First-principles data

At the r2SCAN level, an O atom (bonded to 4 In; 3.39 Å from the defect) at interstitial H (charge -1; as a hydroxyl; nearest metals In at 2.3 Å, In at 2.6 Å, In at 2.7 Å, In at 2.8 Å and In at 3.0 Å) in In2O3 in the amorphous phase (remark: such values missed their lab check; a learned potential made the glass; it may ionize in a larger cell; metals trap two of the electrons, and in HSE06 such forms are almost never as stable as charge +1; includes a lasting rearrangement of the glass; the sign means little, as η is near 1) shows a ¹⁷O quadrupolar coupling constant C_Q of -2.10 MHz and a quadrupolar asymmetry of 0.96.

According to LDA, tetragonal HfO2:Ce (P42/nmc, Ce at 6.25% of cations) (Hf30Ce2O64 SQS supercell, one configuration, matched to the polar phase's (001) plane at -3% biaxial strain, own lowest-energy orientation) (remark: not checked against measurements) has an average high-frequency dielectric constant ε∞ of 5.41.

According to r2SCAN+rVV10, a short-circuited Pd(110)/wurtzite AlN(0001)/Pd(110) capacitor (monodomain ferroelectric 8 cation layers thick, fcc Pd strained to be commensurate with it, sharp interfaces, layers indexed from the interface where P points into the film) (remark: not checked against measurements) has an average atoms-in-molecules (AIM) charge per cation in cation layer 7 of 2.39 e and an average atoms-in-molecules (AIM) charge per cation in cation layer 8 of 2.30 e.

At the r2SCAN+rVV10 level, a regular Al-O bond near the interface of amorphous Al2O3 on amorphous InGaZnO4 (0.8 Å into the amorphous Al2O3 from interface 2, total charge 0, reaction: Al-O + H2 → Al-H + H-O) (remark: one path at one site in one model; not checked against measurements) shows an EIS relative to neutral site + H2(g) of 0.57 eV and an EFS relative to neutral site + H2(g) of 1.13 eV.

According to r2SCAN, a Nb substitutional on C (Nb_C) in 4H-SiC (2a site, CN = 4 (Si), d_avg = 1.89 Å) (remark: this charge state isn't settled) has a Bader charge of the Nb atom in charge state +3 of 0.94 e.

According to HISS, a dangling bond on a Si atom bound to one other Si and two O atoms in the vicinity of the SiO2 interface on (110) Si0.75Ge0.25 pseudomorphic to Si (1.4 Å into the amorphous SiO2 from interface 1, total charge 0, reaction: Si• + NH3 → Si-NH2 + H) (remark: one path at one site in one model; the released atom ends up bonded, not free; an end point may not be fully relaxed; the path dips below its end; not checked against measurements) has a final-state energy, EFS, with the bare neutral dangling bond and NH3 in the gas phase as the energy zero of -0.04 eV.

At the HSE06 level, O interstitial in amorphous In-Ga-Zn-O (In:Ga:Zn = 4:2:3) (site where the 0 charge state forms a peroxide anion, each O coordinated to two In, at 2.11 and 2.29 Å for one O and 2.17 and 2.21 Å for the other) (remark: a learned potential made the glass; not checked against measurements, and a related check on crystals missed; a single hole may be bound too weakly; one site in one model) shows a (0/-1) thermodynamic transition level below the conduction band edge of 0.29 eV, a (-1/-2) thermodynamic transition level below the conduction band edge of 0.81 eV, a (0/-1) thermodynamic transition level above the valence band edge of 1.91 eV and a (-1/-2) thermodynamic transition level above the valence band edge of 1.39 eV.

At the scalar-relativistic r2SCAN level, a neutral Tc atom interacting with a neutral Ir atom in vacuum (lowest-energy state found, zero impact parameter, as a function of c.m. collision energy) (remark: not checked against measurements; r2SCAN's free Tc atom has a configuration that isn't the lowest in CCSD(T); lacks spin-orbit coupling, which matters here) shows a closest-approach distance at 1 eV of 1.716 Å, a closest-approach distance at 3 eV of 1.663 Å, a closest-approach distance at 10 eV of 1.545 Å, a closest-approach distance at 30 eV of 1.385 Å and a closest-approach distance at 100 eV of 1.168 Å.

According to r2SCAN, an O atom (bonded to 1 In, 1 Ga and 2 Zn; 3.76 Å from the defect) at an O vacancy holding one H (charge +1; as H on metal; the missing O was bonded to 1 Ga and 2 Zn; nearest metals Ga at 1.7 Å, Zn at 2.0 Å, Ga at 3.0 Å, Zn at 3.1 Å and Ga at 3.7 Å) in underdense amorphous InGaZnO4 of density 5.53 g/cm³ (remark: such values missed their lab check; a learned potential made the glass) has a ¹⁷O quadrupolar coupling constant C_Q of 2.27 MHz and a quadrupolar asymmetry of 0.60.

At the transition-state theory on rev-vdW-DF2//r2SCAN+rVV10 level, the reaction [C3H9OSi]* + Hf(NMe2)4 → NMe2* + [C3H9OSi]Hf(NMe2)3* (Hf(NMe2)4 = tetrakis(dimethylamido)hafnium) at a full inhibitor layer of methoxytrimethylsilane (bound by SiMe3(OMe) → SiC4H11O* + ½ H2; 2.5 per nm²), less one molecule per cell, on bare Ru(0001) (1.57 nm² cell, gas at 10 Pa) (remark: not checked against measurements; from a constrained structure, not a true saddle; with estimated vibrations) shows a log10 of the forward rate constant from the adsorbed state (s⁻¹) at 250 °C of 0.4.

According to HSE06-D3(BJ)//r2SCAN+rVV10 with a ωB97M-V cluster correction, the etch step (*O)3SiF + ClF3(g) → (*O)2SiF2 + *OClF2 (ClF3 breaking the Si-O back bond) on α-cristobalite SiO2(101) with 4.9 F per nm² (1.63 nm² cell) (remark: r2SCAN+rVV10 missed its lab check on barriers; a lower path may exist) has a barrier height ΔE‡ above the adsorbed pre-reaction complex of 1.03 eV, a transition-state energy relative to the separated reactants of 0.80 eV and an effective barrier (largest energy rise from an earlier to a later state along the pathway) of 1.03 eV.

At the r2SCAN on HSE06 geometries level, the B interstitial (B_i) in diamond cubic Si (Fd-3m) (charge 0, spin 1/2, about Cs symmetry, nucleus: Si with 1 B at 1.98 Å and 3 Si at 2.36 to 2.52 Å, part of the defect, 1.98 Å from the atom with the most spin) (remark: this charge is never the stable one; the isotropic part lacks core polarization) shows a Si-29 contact hyperfine constant of -32.4 MHz and an anisotropic HF interaction constant b for ²⁹Si (defined by A∥ = a + 2b) of -10.8 MHz.

According to PBEsol, Heusler ScCu2In (Fm-3m) (remark: not checked against measurements) has a ρλ at constant λ of 13.2 ×10⁻¹⁶ Ω m².

At the ωB97M-V//ωB97X-D3(BJ) level, gaseous Mo(MeCp) (name: (methylcyclopentadienyl)molybdenum) shows a molybdenum 5s content of the orbital containing the added electron in the relaxed negative ion of 73 %, a molybdenum 4d content of the orbital containing the added electron in the relaxed negative ion of 13 %, an excess-electron MO fraction outside the free atoms' occupied AO shells (optimized anion) of 9 % and a √⟨r²⟩ of the excess-electron orbital at the anion's equilibrium structure of 2.4 Å.

According to r2SCAN, a Ga atom (bonded to 4 O; 2.39 Å from the defect) at an O vacancy holding two H (charge +2; as one H on metal and a hydroxyl; the missing O was bonded to 2 Ga and 1 Zn; nearest metals Ga at 1.9 Å, Ga at 2.0 Å, Zn at 2.9 Å, Ga at 3.3 Å and Ga at 3.3 Å) in amorphous multicomponent oxide with In, Ga and Zn cations in a mole ratio of 1:3:2 (remark: not checked against measurements; a learned potential made the glass; without the cell's charged background, about 0.2 eV higher per unit of positive charge; with the core hole its sign may differ) has an initial-state Ga 1s core-level binding energy shift relative to the Ga average in the defect-free film of 0.49 eV and a Ga 1s BE shift (initial state only, same atom, defective minus pristine) of 0.75 eV.

At the HSE06 on r2SCAN+rVV10 geometries level, wurtzite GaN with Sc on 50% of the cation sites ((0001) film at -3% biaxial strain, one quasi-random Ga24Sc24N48 cell, uniform polarization reversal through the layered hexagonal structure) shows a calculated energy gap (at the transition state) of 2.82 eV.

According to r2SCAN on r2SCAN+rVV10 geometries, a Mo atom (in ClMoO2; bonded to 2 O and Cl, and to 2 O of the surface) of the adsorbed product of the step O-H* + MoO2Cl2 → O-MoO2Cl* + HCl on hydroxylated (0001) slab of wurtzite ZnO (bridging OH: 5.6 nm⁻²) (θ = 0.92 nm⁻²) (remark: the slab has an unscreened polarization field; the product may have lower forms) has an initial-state Bader charge of Mo (no core hole) of 2.64 e.

At the transition-state theory on rev-vdW-DF2//r2SCAN+rVV10 level, the reaction Hf(OtBu)4 → Hf(OtBu)3* + OtBu* (Hf(OtBu)4 = tetrakis(tert-butoxo)hafnium) at a full inhibitor layer of ethanol (bound by EtOH → C2H5O* + ½ H2; 4.7 per nm²) on bare Cu(111) slab (1.48 nm² supercell, gas pressure 10 Pa) (remark: not checked against measurements; the inhibitors move aside, over an unknown barrier; the product can fall back, so it assumes a further step that takes 1 s; with estimated vibrations) shows a base-10 logarithm of the per-site net rate in s⁻¹ at 150 °C, assuming no competing reactions of -44.7, a base-10 logarithm of the per-site net rate in s⁻¹ at 250 °C, assuming no competing reactions of -39.2 and a base-10 logarithm of the per-site net rate in s⁻¹ at 350 °C, assuming no competing reactions of -35.4.

At the B2GP-PLYP-D3(BJ)//ωB97X-D3(BJ) level, dissociative ionization of gas-phase IrFCl by electron impact to give IrCl⁺ + F + 2e⁻ (remark: not checked against measurements) shows a thermodynamic energy threshold E_thr at 0 K of 13.68 eV.

At the PBEsol on r2SCAN geometries level, 1/3[-12-10](10-11) slip in Zn (P6_3/mmc) (remark: not checked against measurements) shows an unstable stacking fault energy γ_usf with relaxation only normal to the slip plane of 565 mJ/m².

At the ωB97M-V//PBE0-D3(BJ) level, the gas-phase reaction Sb(OMe)3 + H2O → Sb(OH)(OMe)2 + MeOH (remark: not checked against measurements) shows a reaction enthalpy at 298 K of -0.6 kJ mol⁻¹, a Gibbs free energy change of the reaction at 298 K and 1 bar of -6 kJ mol⁻¹, a Gibbs free energy change of the reaction at 500 K and 1 bar of -10 kJ mol⁻¹ and a Gibbs free energy change of the reaction at 700 K and 1 bar of -15 kJ mol⁻¹.

At the r2SCAN+rVV10 level, Pr-doped polar orthorhombic HfO2 (Pca2₁) with Pr on 12.5% of cation sites and charge-compensating vacancies on 3.12% of O sites (stress-free, one Hf28Pr4O62 SQS, monodomain, 1 = long axis, 3 = polarization direction with fluorite as the nonpolar reference) (remark: not checked against measurements; the polar phase is strongly distorted) shows a piezoelectric stress coefficient e33 of -0.48 C/m2, a piezoelectric stress coefficient e31 of -0.24 C/m2, a piezoelectric stress coefficient e32 of -0.57 C/m2, a piezoelectric stress coefficient e15 of 0.22 C/m2 and a piezoelectric stress coefficient e24 of 0.63 C/m2.

At the DD-r2SCAN + one-dimensional multiphonon theory with HSE06 coupling level, In on Hf's site next to a vacancy of O in monoclinic HfO2 (P21/c) (on the O site with 3 Hf neighbours at a mean 2.08 Å, net spin 0 μB at charge -1 and 1 μB at charge -2) (remark: such values missed their lab check badly, and real capture can be far faster) shows an electron trapping cross-section at 300 K, direct multiphonon mechanism, trap charge -1 before capture of 6.4e-17 cm².

At the CCSD(T)//ωB97X-D3(BJ) level, dissociative ionization of gaseous SiI2 into SiI + I⁺ + 2 e⁻ by electron impact (remark: not checked against measurements) shows a thermodynamic energy threshold E_thr at 0 K of 13.00 eV.

At the B3LYP-D4/C-PCM with no outer waters level, aqueous [Sn(HPO4)(H2O)3] (distorted seesaw, singlet, ligand bound by 1 phosphoryl O, protonated at phosphoryl O; ligand, in any protonation state: phosphate) shows a max. harmonic vib. freq. of 3819 cm-1.

According to B3LYP-D4/C-PCM, the first transition state for Ga-O bond cleavage by HF with H3O⁺ in the Ga2O3 cluster model Ga(OH)F(H2O)-OGa(OH)2(H2O) in water (3 further explicit waters, etchant at 1 mol/L, its parts already together, a path on which the metal first binds the new group; at this point: Ga-F forms) has an internuclear distance of the scissile Ga–O bond to the leaving group of 1.929 Å, a magnitude of the imaginary vibrational frequency of 65 cm-1, a Ga-F distance (forming bond) of 2.953 Å and an entering group–reaction centre–leaving group angle of 75 deg.

According to LDA, wurtzite Al0.67Sc0.33N doped with 2.08% Gd on the cation sites (zero external stress, random alloy modelled by one Al31Sc16GdN48 SQS) has an open-circuit longitudinal sound velocity along the c axis of 8.31 km s⁻¹.

According to transition-state theory on rev-vdW-DF2//r2SCAN+rVV10, the reaction [C5H5N]H* + HfCl4 → [C5H5N]HfCl3* + HCl at a full inhibitor layer of pyridine (bound by pyridine + H* → C5H6N*; 1.4 per nm²) on amorphous TiO2 with 4.1 OH/nm² (1.46 nm² supercell, gas pressure 10 Pa) (remark: not checked against measurements; a lower path may exist; an unconfirmed saddle; one patch of a glass that a learned potential made; the reference layer relaxed to a lower form; with estimated vibrations) has a base-10 logarithm of the per-site net rate in s⁻¹ at 150 °C, assuming no competing reactions of -4.6, a base-10 logarithm of the per-site net rate in s⁻¹ at 250 °C, assuming no competing reactions of -2.4 and a base-10 logarithm of the per-site net rate in s⁻¹ at 350 °C, assuming no competing reactions of -2.1.

According to r2SCAN ΔSCF on r2SCAN+rVV10 geometries, an O atom (in C6H17HfN2O; bonded to H and Hf; accepting an H bond from O) of the adsorbed product of the step O-Hf(NEtMe)3* + H2O → O-Hf(NEtMe)2(OH)* + HNEtMe (earlier: Hf(NEtMe)4 binds at O-H and loses NEtMe as HNEtMe) on hydroxylated α-Al2O3(0001), with 15.3 bridging OH per nm² (coverage 0.73 per nm²) (remark: its lab check passed, but had no case like this; the product may have lower forms) has an O 1s BE (vs. E_vac of the adsorbate-free surface, one-point calibration to experiment) of 535.14 eV, an O 1s CLS relative to the substrate component of 0.90 eV, an initial-state component of the O 1s binding energy shift with respect to the substrate line of 0.43 eV and an O 1s XPS shift due to final-state effects, measured from the substrate's own peak of 0.47 eV.

According to LAK, potarite (PdHg) (P4/mmm) (r2SCAN lattice parameters and atomic positions) has an areal ballistic conductance for transport normal to the (001) plane of 0.729 ×10¹⁵ S/m², an areal ballistic conductance for transport normal to the (100) plane of 0.589 ×10¹⁵ S/m², an areal ballistic conductance for transport normal to the (110) plane of 0.490 ×10¹⁵ S/m², an areal ballistic conductance for transport normal to the (101) plane of 0.588 ×10¹⁵ S/m² and an areal ballistic conductance for transport normal to the (111) plane of 0.571 ×10¹⁵ S/m².

At the r2SCAN level, interstitial Be in amorphous InGaZnO4 (+2 charge state, average over supercells) (remark: not checked against measurements; a learned potential made the glass; a lower path may be missing) shows an activation barrier for moving 10 Å from the ground-state site of 2.53 eV.

At the r2SCAN+rVV10//rev-vdW-DF2 level, adsorbed HCO on Mo(110) with preadsorbed CH2CHCH2 at 2.7 per nm² (surface cell area 1.12 nm²) (remark: the same calculation in rev-vdW-DF2 missed its lab check on clean surfaces) shows an E_f [CH4(g)/H2O(g)/H2(g) reference] of 0.25 eV and a coverage-induced change in adsorption energy from the clean surface (positive if weaker) of 0.00 eV.